First-principles data

According to HSE06 on r²SCAN geometries, an In atom (bonded to 6 O at 2.12 to 2.48 Å) in non-crystalline In–Ga–Zn oxide with [In]:[Ga]:[Zn] = 2:1:1 (defect-free, melt-quenched sample 3) (remark: such values missed their lab check, which had only other elements; a learned potential made the glass) has a C_Q(¹¹⁵In) of 162 MHz.
According to r²SCAN + transition-state theory with a kT/h prefactor, a two-Si-backed N dangling-bond trap near Si3N4 on polar-face Al0.25Ga0.75N (2.4 Å into the amorphous Si3N4 from interface 2, the N face, (000-1), of Al0.25Ga0.75N against Si3N4, total charge 0, reaction: N• + H2 → N-H + H) (remark: one path at one site in one model; an end point may not be fully relaxed; not checked against measurements) has a base-10 logarithm of the zero-point-corrected forward rate in s⁻¹ at 125 °C of 3.0 and a base-10 logarithm of the zero-point-corrected forward rate in s⁻¹ at 400 °C of 7.3.